crystal & space group & theory & remark & mean electron effective mass [m_e] \\
\hline
ZnInGaTe$_{4}$ & #82 & r²SCAN+rVV10 & doubtful & 0.13 \\